First-principles data

Crystal; System; Theory; Remark; Shortest bond from adsorbate C to surface Ni [Å]; Longest C-H bond length within the adsorbate [Å]; Longest C-C bond length within the adsorbate [Å]
CH2CHCH2 adsorbate on delta-Ni2Si(100) indexed with b < a < c, Ni termination, precovered with SiCl at 5.7 nm⁻²; A = 1.05 nm²; rev-vdW-DF2; the layer rearranges into a higher form than its reference, and a lower one may exist; 2.05; 1.10; 1.45